Calculated properties

CaMgTi$_{4}$O$_{8}$ (space group No. 38) was studied in DFT (PBEsol), where its net spin moment equals 0.0 μB/atom.

Within DFT-LDA, an atomically thin sheet of TiSn$_{2}$S$_{6}$ (space group No. 12) (2-layer-thick film) is found to have an electron affinity of 6.1 eV.

The (0001) surface of InAl3 (space group P63/mmc) (7.7 Å film) was studied in AM05 (remark: doubtful: it includes the strain energy of another functional's geometry), where its surface energy γ equals 0.6 J m⁻².

Within r2SCAN meta-GGA, Cd$_{3}$Se$_{2}$S(100) surface (space group No. 44) (d$_{slab}$ = 6.5 Å) is found to have an electron affinity of 4.1 eV.

Within PET-OMat-S (machine-learned potential), Ta$_{3}$Nb$_{3}$As$_{2}$P$_{4}$ (space group No. 8) is found to have a compression modulus of 187 GPa.

P replacing N (PN) (site 3 of 6) in AlB$_{5}$N$_{6}$ (space group No. 8) (1 in every 24 substituted) was studied in LAK (remark: doubtful: it includes the strain energy of another functional's geometry), where its substitution energy E$_{sub}$ equals 4.5 eV.

Within DFT (PBEsol), a substitutional Cu dopant (CuFe) in Fe (space group No. 225) (1 in every 27 substituted) (remark: doubtful) is found to have a density of states within about 0.4 eV of the Fermi energy of 1.590 states/eV per atom.

C replacing B (CB) in MgTiB$_{4}$ (space group No. 191) (C doping level: 25%) was studied in DFT (PBEsol), where its density of states within about 0.4 eV of the Fermi energy equals 0.248 states/eV per atom.

Within r2SCAN+rVV10, an atomically thin sheet of β-PbO (number of layers: 1) is found to have an electron affinity of 1.9 eV.

PdP2 (space group C2/c) was studied in DFT (PBEsol), where its minimum nearest-neighbour distance equals 2.216 Å.

Within DFT (PBEsol), Y3GaO6 (space group R3) (remark: doubtful) is found to have a directionally averaged hole effective mass (harmonic mean) of 2.663 m_e.

Within DFT (PBE), zinc-blende GaSb(110) surface (d$_{slab}$ = 11.0 Å) is found to have an electron affinity of 4.1 eV. As measured, the (110) surface of GaSb (F-43m) has an electron affinity of 4.06 eV (single crystal, (110) face, photoelectric threshold minus gap).

The (11-20) surface of In2Al3As5 (space group R3m) (6.2 Å film) was studied in DFT (PBEsol), where its surface energy γ equals 0.7 J m⁻².

Within WC, Ge(0001) surface (space group No. 194) (d$_{slab}$ = 12.4 Å) is found to have a density of states within about 0.2 eV of the Fermi energy of 0.441 states/eV per atom.

SnSiO$_{4}$(010) surface (space group No. 65) (d$_{slab}$ = 9.8 Å) was studied in HSE06@PBE, where its electron affinity equals 5.5 eV.

Mo$_{3}$Al (space group No. 71) was studied in SevenNet-l3i5 (machine-learned potential), where its formation enthalpy equals -0.1 eV per atom.